Formula; Symmetry; Case; Functional; Remark; Relative decrease in lattice thermal conductivity κL at 300 K [%]; Additional thermal resistivity at 300 K [m K/kW]
4H-SiC; P63mc; S on C's site, 4H polytype, hexagonal (h) C site, neutral, 1e20 defects/cm³, averaged over directions; r²SCAN + T-matrix and Boltzmann transport; this method missed its lab check; 43; 1.7